{"compound": "sapphire (aluminium oxide)", "system": "nickel incorporated on the aluminum sublattice (Ni_Al), lowest formation energy configuration for each q", "method": "HSE06", "remark": "the supercell may bias an open shell's anisotropy; not checked against measurements", "dE_f/dε for biaxial strain in the (001) plane, tension positive, q = 0 [meV/%]": -33, "strain derivative of the defect formation energy for uniaxial stress along [100] (tensile strain positive), charge state 0, minimum over defect orientations [meV/%]": -41, "dE_f/dε for uniaxial stress ∥ [100] (ε > 0 in tension, q = 0, max. over orientations) [meV/%]": 12}
{"compound": "cristobalite-like germanium diselenide", "space_group": "#122", "system": "iron incorporated on the germanium sublattice (Fe_Ge), at the chemical-potential limit giving the lowest formation energy, Δμ(Fe) = -0.64 eV, Δμ(Ge) = -0.53 eV (elemental references)", "method": "r²SCAN+rVV10 with HSE06 band edges", "remark": "the defect may not keep this charge in a larger cell; not checked against measurements", "ΔE_f(q = +2) with the Fermi energy at the VBM [eV]": 1.35}
{"compound": "non-crystalline Ta2O5 with 4.7 surface OH groups per square nanometer", "system": "reaction O-H* + Mo(NMe2)4 → O-Mo(NMe2)3* + HNMe2 (with further changes of bonds; Mo(NMe2)4 = tetrakis(dimethylamido)molybdenum), cell footprint 1.27 nm², gas pressure set to 10 Pa", "method": "transition-state theory on HSE06-D3(BJ)//r²SCAN+rVV10", "remark": "r2SCAN+rVV10 missed its lab check on sticking probabilities; a spin crossing wasn't calculated; its electronic state is in doubt; one patch of a glass that a learned potential made; other bonds change too; the path was followed in a higher electronic state; the slab has a lower form; with estimated vibrations", "log10 of the rate constant of the reverse reaction in s⁻¹ at 250 °C": -16.2}
{"compound": "the gas-phase dissociation MoCl3Br⁺ → MoCl3 + Br⁺", "method": "ωB97M-V//ωB97X-D3(BJ)", "remark": "not checked against measurements", "fragmentation energy at 0 K [eV]": 5.45}
{"compound": "Ge + Xe system (two neutral atoms in free space)", "system": "lowest electronic state found, classical scattering, repulsive part of the potential, Xe projectile on a stationary Ge target, lab-frame energy", "method": "scalar-relativistic r²SCAN", "remark": "not checked against measurements", "nuclear stopping cross-section ε_n at an incident energy of 281 eV [eV Å²]": 653, "nuclear stopping cross-section ε_n at an incident energy of 842 eV [eV Å²]": 1190, "nuclear stopping cross-section ε_n at an incident energy of 2808 eV [eV Å²]": 2200, "nuclear stopping cross-section ε_n at an incident energy of 8423 eV [eV Å²]": 3440}
{"compound": "amorphous Ga2O3 (a-Ga2O3)", "system": "O atom (bonded to 3 Ga; 3.79 Å from the defect) (the lower in coupling of 2 such) at interstitial H (charge -1; as H on metal; nearest metals Ga at 1.6 Å, Ga at 2.0 Å, Ga at 2.7 Å, Ga at 2.8 Å and Ga at 3.2 Å)", "method": "HSE06 on r²SCAN geometries", "remark": "such values missed their lab check; a learned potential made the glass; usually not the lowest form at this charge", "C_Q(¹⁷O) [MHz]": 5.46}
{"compound": "wurtzite Al0.67Sc0.33N(0001) sandwiched between short-circuited Ru(0001) electrodes", "system": "6-cation-layer film, minority cations ordered in zigzag chains, hcp-Ru electrodes strained to the film lattice, monodomain model with sharp interfaces", "method": "PBEsol on r²SCAN+rVV10 geometries", "remark": "not checked against measurements; the film is so thin that its interfaces distort its middle", "E_⊥ in the film (normal to the film plane, negative if opposing P) [MV/cm]": 3.9}
{"compound": "O vacancy in the vicinity of the a-In2O3/a-HfO2 interface", "system": "6.5 Å into the a-In2O3 layer from interface 1, bonded to 4 In, E_F at E_V(a-In2O3), reference: O2 molecules", "method": "HSE06", "remark": "one site in one model; a lower structure may be missing; not checked against measurements", "formation energy (q = +2) [eV]": -1.43}
{"compound": "surface-bound F atom on Si-terminated Mo3Si(110)", "method": "rev-vdW-DF2", "remark": "this method missed its lab check on binding energies", "adsorption Gibbs free energy ΔG_ads(T, p) at T = 200 °C and p = 10 Pa, harmonic approximation [eV]": -4.09, "adsorption Gibbs free energy ΔG_ads(T, p) at T = 300 °C and p = 10 Pa, harmonic approximation [eV]": -3.88, "adsorption Gibbs free energy ΔG_ads(T, p) at T = 400 °C and p = 10 Pa, harmonic approximation [eV]": -3.68}
{"compound": "splitting of surface-bound SiH3OC(CH3)(CHC(CH3)(O)) into surface-bound acac and SiH3 fragments on the RuSi(110) slab (structure type CsCl) terminated by Ru and Si", "system": "acac: acetylacetonate", "method": "RPBE//rev-vdW-DF2", "remark": "a lower, chelated state may have been missed; it probably has a faster way to split", "activation energy from the adsorbed reactant [eV]": 0.96}
{"compound": "InGaZnO4 in a low-density amorphous state at 5.53 g/cm³", "system": "In atom (bonded to 5 O at 2.09 to 2.29 Å), defect-free quenched configuration #1", "method": "r²SCAN with semicore states", "remark": "such values missed their lab check, which had only other elements; a learned potential made the glass; the sign means little, as η is near 1", "¹¹⁵In quadrupolar coupling constant C_Q [MHz]": -298}
{"compound": "an O vacancy near the interface of amorphous Al2O3 on amorphous InGaZn4O7", "system": "2.6 Å into the amorphous InGaZn4O7 from interface 2, total charge 0, reaction: the O vacancy + H2 → 2 H on its cations", "method": "HSE06", "remark": "one path at one site in one model; not checked against measurements", "E_TS relative to neutral site + H2(g) [eV]": 1.82, "FS energy referenced to the separated reactants, neutral site and gas-phase H2 [eV]": 0.51}
{"compound": "gaseous Zr(OMe)3", "system": "name: trimethoxozirconium", "method": "ωB97M-V without VV10//ωB97X-D3(BJ)", "remark": "not checked against measurements", "isotropic static electronic polarizability [Å^3]": 16.3}
{"compound": "HexSH adsorbed on α-cristobalite SiO2(101) with 4.9 single silanols per nm²", "system": "coverage 0.61 per nm², intact", "method": "ωB97M-V//r²SCAN+rVV10", "remark": "the same calculation in r2SCAN+rVV10 missed its lab check", "E_ads (negative for stable adsorption) [eV]": -0.82}
{"compound": "ScGe (scandium monogermanide)", "space_group": "#63", "system": "(110)-oriented single crystal, current direction [001], completely diffuse boundary scattering at the surfaces", "method": "r²SCAN + a Boltzmann size-effect model", "remark": "not checked against measurements; its bulk resistivity comes from a calculation that missed its lab check", "resistivity of a 5 nm wide square wire at 295 K [μΩ-cm]": 20.5, "resistivity of a 10 nm wide square wire at 295 K [μΩ-cm]": 15.7, "resistivity of a 20 nm wide square wire at 295 K [μΩ-cm]": 13.3}
{"compound": "gas-phase reaction InEt2(hmds) + NH3 → InEt(NH2)(hmds) + C2H6", "system": "hmds: bis(trimethylsilyl)amido", "method": "transition-state theory on ωB97M(2)//PBE0-D3(BJ)", "remark": "not checked against measurements; the barrier from the reactants' complex may be much higher", "log10 of the pseudo-first-order rate constant in s⁻¹ at 100 Pa of co-reactant and 200 °C": -7.9, "log10 of the pseudo-first-order rate constant in s⁻¹ at 100 Pa of co-reactant and 300 °C": -6.1, "log10 of the pseudo-first-order rate constant in s⁻¹ at 100 Pa of co-reactant and 400 °C": -4.9}
{"compound": "amorphous indium gallium zinc oxide with an atomic ratio of In:Ga:Zn = 2:1:1", "system": "Ga atom (bonded to 4 O at 1.82 to 1.94 Å), defect-free quenched configuration #2", "method": "r²SCAN", "remark": "such values missed their lab check; a learned potential made the glass", "C_Q (e²qQ/h) of ⁷¹Ga [MHz]": 18.4, "quadrupole asymmetry parameter η": 0.75}
{"compound": "CH3OH* dissociation to CH2OH* + H* at the (321) surface of molybdenum", "method": "rev-vdW-DF2", "d(C–H) at the transition state for the bond being cleaved [Å]": 1.49, "TS imaginary mode frequency with a frozen slab (absolute value) [cm^-1]": 1009, "total net Bader charge of the adsorbed species in the TS geometry [e]": -0.35, "ZPVE correction to the forward barrier height [eV]": -0.17}
{"compound": "gaseous NbF5", "system": "name: niobium pentafluoride", "method": "CCSD(T)//ωB97X-D3(BJ)", "remark": "not checked against measurements", "vertical ionization potential [eV]": 15.27, "adiabatic ionization potential [eV]": 13.28, "VEA [eV]": 1.18, "AEA [eV]": 1.90, "E(neutral) − E(anion) at the anion's equilibrium geometry [eV]": 2.58}
{"compound": "gaseous AsO2F", "system": "name: fluorodioxoarsenic", "method": "ωB97X-D3(BJ)", "harmonic normal-mode frequency no. 1 of 6 counted from the lowest [cm^-1]": 261, "harmonic normal-mode frequency no. 2 of 6 counted from the lowest [cm^-1]": 311, "harmonic normal-mode frequency no. 3 of 6 counted from the lowest [cm^-1]": 312, "harmonic normal-mode frequency no. 4 of 6 counted from the lowest [cm^-1]": 746, "harmonic normal-mode frequency no. 5 of 6 counted from the lowest [cm^-1]": 1001, "harmonic normal-mode frequency no. 6 of 6 counted from the lowest [cm^-1]": 1122}
{"compound": "aqueous cleavage of the Ga-O bond of Ga(OH)2(H2O)-OZn(OH)(H2O)2 (a cluster model of an oxide of In, Ga, Zn or Sn, such as IGZO or ITO) by F⁻", "system": "1 M etchant, 3 more waters treated explicitly, bond from the metal to the incoming group forms first", "method": "B3LYP-D4/C-PCM", "remark": "this method missed its lab check; the metal has fewer neighbors than in many solids, so may react far more easily than its film; the metal may hold too few waters; ωB97M-V's barriers on metals are below measured ones; forms with a further bridge, which can be much lower, were left out", "Gibbs energy change at 25 °C on going from the structure at the foot of the ωB97M-V barrier to the one at its top [kJ/mol]": 25.7}
{"compound": "3C-silicon carbide", "system": "yttrium incorporated on the silicon sublattice (Y_Si), 1×10²⁰ cm⁻³ of defects in the -1 charge state, neglecting phonon-carrier scattering", "method": "HSE06 (partly with r²SCAN force constants) + T-matrix and Boltzmann transport", "remark": "the same calculation in r2SCAN missed its lab check on dopants that give free carriers; the defect's scattering is probably a little low; from a small supercell, whose images affect the defect strongly", "average phonon-defect scattering rate at 2 THz due to force-constant changes only [ns⁻¹]": 0.45, "average phonon-defect scattering rate at 3 THz due to force-constant changes only [ns⁻¹]": 2.9, "average phonon-defect scattering rate at 4 THz due to force-constant changes only [ns⁻¹]": 15, "average phonon-defect scattering rate at 6 THz due to force-constant changes only [ns⁻¹]": 300, "average phonon-defect scattering rate at 8 THz due to force-constant changes only [ns⁻¹]": 150, "average phonon-defect scattering rate at 12 THz due to force-constant changes only [ns⁻¹]": 43}
{"compound": "Ga-Zn-O in the amorphous phase (Ga:Zn at. ratio 1:2)", "system": "H atom (neighbours Ga at 1.65 Å (which has 3 O), Zn at 1.85 Å (4 O); nearest O at 2.84 and 2.85 Å) at an O vacancy holding one H (charge +1; as H on metal; the missing O was bonded to 2 Ga and 1 Zn; nearest metals Ga at 1.8 Å, Zn at 1.9 Å, Zn at 2.5 Å, Ga at 3.2 Å and Zn at 3.6 Å)", "method": "LAK on r²SCAN geometries", "remark": "such values missed their lab check, which had only other elements; a learned potential made the glass; includes a lasting rearrangement of the glass", "C_Q(²H) [MHz]": 0.058, "quadrupole asymmetry parameter η": 0.39}
{"compound": "gaseous Ga(acac)3", "system": "name: tris(acetylacetonato)gallium", "method": "ωB97M-V//ωB97X-D3(BJ)", "contribution of carbon 2p atomic orbitals to the molecular orbital that loses an electron on vertical ionization [%]": 60, "contribution of oxygen 2p atomic orbitals to the molecular orbital that loses an electron on vertical ionization [%]": 35, "RMS radius of the orbital vacated by vertical ionization [Å]": 1.7}